First-principles data

HSE06 hybrid DFT run on Hf3TiSe8, sheet finished: EA = 5.08 eV
WC run on As5P, atomically thin sheet (remark: doubtful) finished: EA = 3.83 eV